HISS predicts that the complex formed by a Ga vacancy and a W dopant on an In site (V<sub>Ga</sub>–W<sub>In</sub>) in IGZO (P2/m) (with an ordered cation distribution, In sublattice site surrounded by 6 O at 2.19 Å on average, net spin moment 2 μB when the charge is +2 and 1 μB when it is +1) (remark: this method missed its lab check) has a (+2/+1) charge transition level above the VBM of 1.24 eV and a (+2/+1) charge transition level below the CBM of 2.80 eV.

LAK on r2SCAN geometries predicts that an H atom (neighbours Ga at 1.65 Å (which has 3 O), Zn at 1.83 Å (3 O); nearest O at 2.57 and 2.65 Å) at an O vacancy holding two H (charge +2; as one H on metal and a hydroxyl; the missing O was bonded to 2 In, 1 Ga and 1 Zn; nearest metals Zn at 1.8 Å, Ga at 1.9 Å, In at 2.8 Å, In at 2.8 Å and In at 3.2 Å) in amorphous In-Ga-Zn-O (In:Ga:Zn = 3:2:1) (remark: such values missed their lab check, which had only other elements; a learned potential made the glass) has a ²H quadrupole coupling constant C_Q of 0.078 MHz and an electric-field-gradient (EFG) asymmetry η of 0.11.

HSE06 on r2SCAN geometries predicts that a Ga atom (bonded to 4 O; 3.00 Å from the defect) at interstitial H (charge -1; as a hydroxyl; nearest metals Ga at 2.3 Å, Zn at 2.4 Å, Zn at 2.6 Å, Zn at 2.7 Å and Zn at 2.9 Å) in gallium zinc oxide (amorphous, 1 Ga per 1 Zn) (remark: such values missed their lab check; a learned potential made the glass; metals trap two of the electrons) has a ⁷¹Ga NMR quadrupolar coupling parameter C_Q of -19.9 MHz.

r2SCAN gives an O atom (bonded to 1 In and 3 Zn; 3.23 Å from the defect) at an O vacancy holding one H (charge -1; as H on metal; the missing O was bonded to 4 Zn; nearest metals Zn at 1.7 Å, Zn at 1.7 Å, Zn at 1.9 Å, Zn at 2.3 Å and Zn at 3.2 Å) in amorphous In-Zn oxide (In:Zn = 1:2) (remark: such values missed their lab check; a learned potential made the glass; it may ionize in a larger cell; metals trap two of the electrons, and in HSE06 such forms are almost never as stable as charge +1) a ¹⁷O quadrupolar coupling constant C_Q of 3.51 MHz and an electric-field-gradient (EFG) asymmetry η of 0.10.

rev-vdW-DF2 predicts that the reaction Ru(Me-amd)2(CO)2* → Ru(Me-amd)(CO)2* + Me-amd* on Ru(0001) precovered with 7.5 O per nm² (1.59 nm² cell, Me-amd: N,N'-dimethylacetamidinate) (remark: this method missed its lab check on clean surfaces' barriers; the barrier may be far too high, as the path may not begin at the reactant's lowest pose) has a transition-state energy relative to the adsorbed reactant of 1.73 eV and a saddle-point energy with respect to the gaseous reactant of -1.77 eV.

r2SCAN with HSE06 band edges predicts that a Na dopant on an Al site (Na<sub>Al</sub>) in ordered In<sub>0.25</sub>Al<sub>0.75</sub>As (P-43m) (chemically ordered alloy, growth conditions giving the lowest formation energy, Δμ(Na) = -0.92 eV, Δμ(Al) = -1.14 eV with respect to elemental Na and Al) (remark: an unsure finite-size correction; not checked against measurements) has a charge-state +4 formation energy (E<sub>F</sub> at the VB maximum) of 2.86 eV.

r2SCAN on HSE06 geometries predicts that the complex formed by a Zr dopant on an Al site and a S dopant on a N site (Zr<sub>Al</sub>–S<sub>N</sub>) in 2H-aluminum nitride (charge -1, spin 1/2, about C1 symmetry, nucleus: Al with 4 N at 1.83 to 1.91 Å, 3.12 Å from the atom with the most spin) (remark: the ground state is unsure) has a ²⁷Al nuclear quadrupole coupling constant (NQCC) of -5.11 MHz and a site spin magnetisation (Voronoi-cell integration) of 0.002 electrons.

rev-vdW-DF2//r2SCAN+rVV10 gives the reaction Zr(acnac)2* + F* + Hacnac(g) → Zr(acnac)3* + HF(g) (acnac = 4-iminopent-2-en-2-olate) at a top Zr atom (originally bonded to 6 F) on ZrF<sub>4</sub>(100) in the β phase (1.54 nm² supercell) (remark: not checked against measurements; a state may be metastable; crowded by its periodic images) a ΔE<sub>rxn</sub> for the ligand-uptake step of 1.09 eV.

HSE06 on r2SCAN+rVV10 geometries predicts that a slab model of the orthorhombic Pca21 Hf<sub>0.5</sub>Zr<sub>0.5</sub>O<sub>2</sub> (011) surface (free-standing, 8 cation layers) (polar axis c, Hf and Zr in alternating planes, +1.5% biaxial strain, 1 × (OH⁻ on the positive face and H⁺ on the negative face) per 39 Å² cell) (remark: not checked against measurements; the bare film is only metastable) has an E<sub>ads</sub> per charge pair put on the faces of the bare film by taking up H<sub>2</sub>O (negative if favourable) of -2.926 eV.

CCSD(T)//ωB97X-D3(BJ) predicts that the protolytic elimination of HCl from SiCl4 + (CH3)2NNH2 to form SiCl3NHN(CH3)2 in the gas phase (remark: the same calculation in ωB97M-V missed its lab check on activation energies) has a ΔH‡ (298 K, singlet path, vs. separated reactants) of 70.5 kJ/mol.

HSE06 ΔSCF on r2SCAN+rVV10 geometries gives a C atom (in C3H8AlO2; bonded to 3 H and C; one of 2 alike) of the adsorbed product of the step O-AlMe(OiPr)* + H2O → O-Al(OH)(OiPr)* + CH4 (earlier: AlMe2(OiPr) monomer binds at O-H and loses Me as CH4) on a-Ta<sub>2</sub>O<sub>5</sub> (4.7 OH/nm²) (θ = 0.79 nm⁻²) (remark: its lab check passed, but had no case like this; one small patch, and a learned potential made the glass; the surface is metastable, as it has a lower form; the product may have lower forms) a C 1s binding energy (referenced to the vacuum level of the adsorbate-free surface, calibrated to one measured line) of 289.20 eV.

r2SCAN gives the Σ57 (445)[1-10] symmetric tilt grain boundary in fcc Ir (remark: not checked against measurements) a work of decohesion to relaxed, pristine free surfaces of 3.97 J/m^2 and a work of separation of the perfect crystal along the grain boundary planes of 5.42 J/m^2.

r2SCAN on HSE06 geometries gives the complex formed by a Mg dopant on a B site and a C dopant on a B site (Mg<sub>B</sub>–C<sub>B</sub>) in h-boron nitride (at the measured lattice, charge -1, spin 1/2, about C1 symmetry, nucleus: B with 3 N at 1.38 to 1.51 Å, 2.59 Å from the atom with the most spin) (remark: this charge is never the stable one; in a test radical the isotropic part was over 25% off the all-electron value) an isotropic ¹¹B hyperfine coupling constant of 5.41 MHz and a ¹¹B anisotropic hyperfine constant b (A∥ = a + 2b) of 2.09 MHz.

HISS predicts that an N vacancy with added 2 F near the interface of Si2N2O on Si(001) (0.2 Å into the Si from interface 1) (remark: one site in one model; not checked against measurements) has a binding energy against dissociation into 2 free F atoms (positive = bound), with charge -1 conserved of 9.60 eV and a binding energy relative to 2 atomic F (positive if bound), E<sub>F</sub> = E<sub>VBM</sub> + E<sub>g</sub> of Si of 10.07 eV.

HSE06 ΔSCF on r2SCAN+rVV10 geometries gives a C atom (in CH2Al; bonded to 2 H and Al) of the adsorbed product of the step O-AlMe2* → O-Al(CH2)* + CH4 (earlier: AlMe3 monomer binds at O-H and loses Me as CH4) on hydroxyl-covered (0001) face of alpha-Al<sub>2</sub>O<sub>3</sub> bearing 15.3 bridged OH groups per square nanometre (θ = 0.73 nm⁻²) (remark: not checked against measurements; the product may have lower forms) a C 1s binding energy shift relative to C bonded to 3 H and Al in gas-phase trimethylaluminum of -4.85 eV.

r2SCAN on r2SCAN+rVV10 geometries gives an unsupported w-ZnO(0001) film (P6_3mc, 6 cation layers) (clean surface) (remark: not checked against measurements; the relaxation didn't fully converge; unsure, as the film's gap is nearly or fully closed in r2SCAN+rVV10; includes the effect of the field from its faces' net charge; it may have no barrier to the lower form; only metastable) a surface excess energy per unit area relative to the parent crystal, averaged over both sides of 1.851 J/m^2 and an E<sub>rel</sub> (ref. bulk WZ, P63mc) of 348.1 meV per cation.

binary-encounter-Bethe (BEB) theory on G0W0 levels//ωB97X-D3(BJ) gives gaseous cyclopentanone (remark: not checked against measurements) a total ionization cross section at an incident electron energy of 70 eV of 14.0 Å², a total ionization cross section at an incident electron energy of 100 eV of 13.8 Å², a total ionization cross section at an incident electron energy of 200 eV of 11.2 Å², a total ionization cross section at an incident electron energy of 500 eV of 6.63 Å² and a total ionization cross section at an incident electron energy of 1000 eV of 4.04 Å².

r2SCAN+rVV10 predicts that one adsorbed Nb atom on an Rh(100) substrate (remark: this method missed its lab check on metal adatoms; the adatom is metastable, as it's lower once it enters or rearranges the surface; the program warned about an electronic state) has an adatom adsorption energy E<sub>ads</sub> (gas-phase atom as zero, negative if bound) of -7.562 eV.

rev-vdW-DF2 gives adsorbed SiHI<sub>2</sub> on a CoSi(100) surface terminated by cobalt and silicon and already carrying 2.6 acetylacetonate ligands per square nanometer (1.56 nm² cell, acac: acetylacetonate) a nearest surface Co distance from adsorbate Si of 2.21 angstrom, a r<sub>max</sub>(I–Si), adsorbate-internal bonds of 2.60 angstrom and a Si–H bond distance in the adsorbate of 1.50 angstrom.

r2SCAN on HSE06 geometries gives the complex formed by a Na dopant on a Mg site and a N dopant on an O site (Na<sub>Mg</sub>–N<sub>O</sub>) in rock-salt magnesium oxide (charge +3, spin 1/2, about C1 symmetry, nucleus: O with 1 N at 1.37 Å and 6 Mg at 2.18 to 2.47 Å, 1.37 Å from the atom with the most spin) an oxygen-17 quadrupole coupling constant (QCC) of -12.5 MHz and a site spin magnetisation (Voronoi-cell integration) of 0.145 electrons.

transition-state theory on r2SCAN+rVV10 gives the reaction H(g) + F* → HF(g) (abstraction by a radical) at a surface Ge atom on F-covered Ge(111) (1.25 nm² cell) (remark: this method missed its lab check on barriers) a log10 of the number of barrier crossings per second per free site from the gas at 1 Torr, 300 °C of 3.6, a log10 of the number of barrier crossings per second per free site from the gas at 1 Torr, 400 °C of 4.0 and a log10 of the number of barrier crossings per second per free site from the gas at 1 Torr, 500 °C of 4.3.

RPBE on r2SCAN geometries predicts that Sb diffusion by exchange with a vacancy in ditungsten carbide (P-31m) (substitutional on the W site, paired with a W vacancy, chemical potentials limited by the elemental phases or spontaneous vacancy formation, competing compounds neglected) (remark: the same calculation in r2SCAN missed its lab check; diffusion in real samples may be far faster) has an activation energy of diffusion with equilibrium vacancies, W-rich of 3.27 eV and an activation energy of diffusion with equilibrium vacancies, C-rich of 3.22 eV.

r2SCAN on r2SCAN+rVV10 geometries predicts that a C atom (in a molecule with no bond to the surface; bonded to 3 H and N; one of 4 alike) of intact adsorbed W(NtBu)2(NMe2)2 on (101)-oriented α-cristobalite SiO<sub>2</sub> with surface concentrations of 2.4 × 10¹⁴ OSi(CH3)3/cm² and 2.4 × 10¹⁴ OH/cm² (θ = 0.61 nm⁻²) (remark: one of several forms of this termination) has a ground-state QTAIM charge of C of 0.33 e, a Q<sub>Bader</sub> of C (final state, incl. core-hole charge) of -0.79 e, a screening electrons gained by the adsorbate with the core hole (Bader count, which overstates charge transfer) of 0.05 and a peak-to-peak variation of the initial-state carbon 1s shift among like atoms of 0.36 eV.

r2SCAN predicts that B on Ga's site next to interstitial Ga in wurtzite GaN (P63mc) (charge 0, Cs symmetry, local vibrational mode: the highest of 4, mainly a stretch of N-B) has a ν<sub>harm</sub> of 1563 cm^-1, a harmonic LVM frequency for ¹⁰B instead of ¹¹B at the defect B site of 1608 cm^-1 and a harmonic vibrational frequency with one ¹⁴N atom 1.32 Å from the defect's B replaced by ¹⁵N of 1541 cm^-1.